crystal & space group & system & functional & remark & result & measured \\
\hline
indium orthoarsenate (InAsO4) & Cmmm & - & PBEsol & - & G_VRH 76.14 GPa; Hill Young's modulus E_H 200.4 GPa; Poisson's ratio (Hill) 0.316; longitudinal wave velocity of the polycrystalline aggregate 6.685 km s⁻¹; transverse acoustic velocity v_T in polycrystalline form 3.467 km s⁻¹; Debye temperature from elastic constants 518.1 K & - \\
SrSeF6 & C2/m & - & PET-MAD-S 1.6 (machine-learned potential) & doubtful: it relaxed to a cell whose proportions differ from the given one's by over 8% & heat of formation -2.6 eV per atom & - \\
TaNbCo2Si2 & P-4m2 & +1.5% biaxial strain in the (001) plane & r2SCAN+rVV10 & - & atomic volume 15 Å^3/atom & - \\
L12 Mn3Ge & Pm-3m & - & LDA & - & magnetic moment 1.7 μB/atom & Mn3Ge (D0_22, I4/mmm): saturation moment per atom 0.23 μB (298 K, composition Mn3.4Ge) \\
Ga2Al2AsSb3 & Cm & - & HSE06 & - & calculated band gap 1.1 eV & - \\
Cu3Au3Ga2 & Fmmm & - & PBEsol & doubtful: the cell and its end members may not have kept one structure & alloy formation enthalpy from the Pm-3m parent compounds Cu3Ga and Au3Ga -2.818 meV per atom & - \\
Zr3S5Te & P3m1 & at 6 GPa & HSE06+D3(BJ) & - & atomic volume 20 Å^3/atom & - \\
RbScF2Br2 & P4/mmm & - & DD-RSH-CAM & - & calculated band gap 7.6 eV & - \\
tau-manganese aluminum & - & - & HISS & doubtful; without LO-TO splitting & ω_max(Γ) 270 cm-1 & - \\
Cs2RbAsF6 & Fm-3m & +0.8% uniaxial strain along [110] & r2SCAN & - & calculated band gap 4.9 eV & - \\
Nb3WS8 & R-3m & - & r2SCAN+D3(BJ) & - & density ρ 5.163 g/cm^3; mean nearest-neighbour distance 2.444 Å; unit-cell edge length a 6.649 Å; unit cell dimension c 18.12 Å; mean interatomic distance between niobium and its 6 nearest neighbouring atoms 2.468 Å; mean interatomic distance between tungsten and its 6 nearest neighbouring atoms 2.428 Å & - \\
Cu2CdSiSe3Te & Cm & - & WC & doubtful: the gap is so narrow that the bands may be inverted & direction-averaged hole mass m_h (harmonic mean) 0.188 m_e & - \\
MgSc2In3 & P2/m & - & vdW-DF3-opt1 & - & electronic density of states near the Fermi level (within about 0.4 eV) 0.634 states/eV per atom & - \\
GaGeIO6 & P312 & - & sX-LDA & - & calculated lowest direct bandgap 2.223 eV & - \\
strontium lutetium oxide (SrLu2O4) & Cmcm & - & r2SCAN & - & heat of formation -3.6 eV per atom & - \\
K2HgTe2 & I4/mmm & - & PBEsol & - & atomic volume 45 Å^3/atom & - \\